DFT results

HSE06 on r2SCAN geometries predicts that an In atom (bonded to 6 O; 3.95 Å from the defect) at an O vacancy (charge +2; the missing O was bonded to 1 In and 2 Ga; nearest metals Ga at 2.1 Å, In at 2.1 Å, Ga at 2.6 Å, Ga at 3.0 Å and In at 3.5 Å) in amorphous phase of In-Ga-Zn-O with 1:4:1 cation stoichiometry (remark: such values missed their lab check, which had only other elements; a learned potential made the glass) has a ¹¹⁵In NQCC (C_Q) of -137 MHz.

harmonic transition-state theory on RPBE//rev-vdW-DF2 gives the reaction MoO(OH)Cl2* → MoO2Cl2* + H* on Mo/Si-terminated tetragonal MoSi2(110) a base-10 logarithm of the forward reaction rate constant in s⁻¹ at 200 °C of 6.0, a base-10 logarithm of the forward reaction rate constant in s⁻¹ at 300 °C of 7.2, a base-10 logarithm of the forward reaction rate constant in s⁻¹ at 400 °C of 8.1 and a log10(k<sub>rev</sub>/s⁻¹) at 300 °C, per site at unit coverages of 6.3.

r2SCAN with HSE06 band edges gives a Bi substitutional on Al in Al3GaP4 (space group P-43m, no. 215) (an ordered alloy, in the growth that favours it most, with chemical potentials relative to the elements of 0 eV for Bi and -1.49 eV for Al) (remark: not checked against measurements) an E<sub>f</sub>(q = +2, E<sub>F</sub> = E<sub>VBM</sub>) of -0.04 eV, an E<sub>f</sub>(q = +1, E<sub>F</sub> = E<sub>VBM</sub>) of 0.63 eV, an E<sub>f</sub>(q = 0, E<sub>F</sub> = E<sub>VBM</sub>) of 1.93 eV, an E<sub>f</sub>(q = -2, E<sub>F</sub> = E<sub>VBM</sub>) of 7.28 eV and a formation energy (E<sub>F</sub> = E<sub>g</sub>/2) of 1.78 eV.

r2SCAN gives zinc blende ZnO with Li on 25% of the cation sites and In on 25% of the cation sites (stress-free, one quasi-random Zn24Li12In12O48 cell) (remark: the same calculation in HSE06 missed its lab check) a calculated electronic band gap (counting any defect levels) of 0.70 eV.

DD-PBE0 on HSE06 geometries gives a Hf atom occupying an Al lattice site (Hf<sub>Al</sub>) in aluminum nitride (charge 0, spin 1/2, about Cs symmetry, nucleus: Hf with 5 N at 2.02 to 2.94 Å, part of the defect and with the most spin) a spin density integrated over the atom's Voronoi cell of 0.328 electrons.

HSE06 gives the O-Si pair (O<sub>P</sub>–Si<sub>Ga</sub>) in gallium phosphide (charge +1, spin 1/2, about Cs symmetry, nucleus: P with 4 Ga at 2.33 to 2.38 Å, 2.33 Å from the atom with the most spin, mean of 2 alike) (remark: this charge is never the stable one) a spin density integrated over the atom's Voronoi cell of 0.034 electrons, a s-orbital spin population in the atom's PAW sphere of 0.002 electrons, a net p-electron spin within the atom's projector augmented-wave sphere of 0.011 electrons and a N<sub>d</sub>↑ − N<sub>d</sub>↓ in the atom's PAW sphere of 0.003 electrons.

HSE06 (relaxed in HSE06) predicts that self-trapped holes (a peroxide at charge +2) in amorphous In-Zn oxide (In:Zn = 5:1) (averaged over sites at the valence band maximum, Fermi level at the CBM, relative to the defect-free film) (remark: a learned potential made the glass; not checked against measurements, and a related check on crystals missed) has an energy of formation for charge state +2 of 1.91 eV and an energy of formation for charge state +1 of 1.40 eV.

LDA predicts that monolayer SnSiS<sub>2</sub> in the SnS structure, Si and S on top, Sn and S at the bottom (in a form that is relaxed from a start with the two planes slid opposite ways, and the metals close together between the chalcogens, on the polar form's lattice) (remark: not checked against measurements; the gap closes away from the polar form, so it's sensitive to the k-mesh) has a total energy minus that of the polar form of -220.73 meV per 4-atom cell.

r2SCAN ΔSCF on r2SCAN+rVV10 geometries gives a C atom (in a molecule with no bond to the surface; bonded to 2 H, O and C; one of 3 alike) of intact adsorbed (3-aminopropyl)triethoxysilane on silylated SiO<sub>2</sub> (α-cristobalite, (101) face) with 2.4 –OSi(CH₃)₃ and 2.4 residual OH per nm² (surface concentration Γ = 0.61 nm⁻²) (remark: not checked against measurements; one of several forms of this termination) a core-level C 1s binding-energy shift (relative to C bonded to 2 H, O and C in gaseous APTES) of -0.32 eV, an initial-state part of the C 1s shift (relative to C bonded to 2 H, O and C in gaseous APTES) of 0.22 eV and a final-state (screening) part of the C 1s shift (relative to C bonded to 2 H, O and C in gaseous APTES) of -0.54 eV.

RPBE//rev-vdW-DF2 predicts that CH<sub>3</sub>CH<sub>2</sub>O* on Mo(110) with C5H5 preadsorbed at 2.3 nm⁻² (1.75 nm² surface supercell) (remark: the same calculation in rev-vdW-DF2 missed its lab check on clean surfaces) has an E<sub>form</sub> (ref. CH<sub>4</sub>(g), H<sub>2</sub>O(g), H<sub>2</sub>(g)) of 1.44 eV.

rev-vdW-DF2 gives solid Ru(C16H20) (C16H20 has SMILES CC(C)(c1ccc[cH-]1)C(C)(C)c1ccc[cH-]1) (12 formula units per primitive cell of the P21/c molecular crystal) (remark: this method missed its lab check on differences between like compounds; this functional's sublimation energies depend on the pseudopotentials) a vibrationless sublimation energy Δ<sub>sub</sub>E at 0 K of 110.8 kJ mol⁻¹, a sublimation enthalpy at 298 K from the static energy with a −2RT correction of 105.9 kJ mol⁻¹, a static sublimation energy without molecular relaxation of 112.2 kJ mol⁻¹ and a conformational energy change from the in-crystal to the relaxed gas-phase geometry of -1.4 kJ mol⁻¹.

ωB97M-V//ωB97X-D3(BJ) predicts that the gas-phase abstraction Rh(acac)(cod) + CH3 → Rh(cyclo[CH2CH2CHCHCH2CHCHCH])(acac) + CH4 (acac: acetylacetonate, cod: 1,5-cyclooctadiene) (remark: this method missed its lab check on transition metals' reaction enthalpies) has a H(products) − H(reactants) at 298 K of -69.5 kJ mol⁻¹, a ΔG of reaction at 100 °C and 1 bar of -72.7 kJ mol⁻¹, a ΔG of reaction at 200 °C and 1 bar of -73.4 kJ mol⁻¹, a ΔG of reaction at 300 °C and 1 bar of -73.9 kJ mol⁻¹ and a ΔG of reaction at 400 °C and 1 bar of -74.5 kJ mol⁻¹.

r2SCAN gives the B-Ge pair (B<sub>C</sub>–Ge<sub>C</sub>) in diamond (carbon) (ground-state configuration in each charge state) an E(+/0) - E<sub>VBM</sub> of 0.05 eV, a pressure coefficient of ε(+1/0) − E<sub>V</sub> of 1 meV/GPa and a pressure derivative of the (+1/0) level depth below the conduction-band minimum of 4 meV/GPa.

transition-state theory with Eckart tunneling on r2SCAN-D4//ωB97X-D3(BJ) gives the gas-phase protolysis Sn(CH3)(OH)3 + H2O → Sn(OH)4 + CH4 (remark: the same calculation in ωB97M-V missed its lab check on rates) a log10 of the high-pressure-limit rate constant (cm³ molecule⁻¹ s⁻¹) at 100 °C of -28.6, a log10 of the high-pressure-limit rate constant (cm³ molecule⁻¹ s⁻¹) at 200 °C of -25.7, a log10 of the high-pressure-limit rate constant (cm³ molecule⁻¹ s⁻¹) at 300 °C of -23.7 and a log10 of the high-pressure-limit rate constant (cm³ molecule⁻¹ s⁻¹) at 400 °C of -22.2.

PBE0-D3(BJ)//ωB97X-D3(BJ) predicts that the gas-phase ion-pair formation e⁻ + RhCp(vtms) → RhCp⁻ + SiMe3(vinyl)⁺ + e⁻ (vtms: vinyltrimethylsilane) (remark: not checked against measurements) has a 0 K thermochemical limit for the reaction of 10.57 eV.

rev-vdW-DF2 predicts that CCHCHCHC adsorbed on Al-terminated D023-ZrAl<sub>3</sub>(110) (remark: this method missed its lab check) has a formation energy w.r.t. CH<sub>4</sub>(g) + H<sub>2</sub>(g) of 6.33 eV.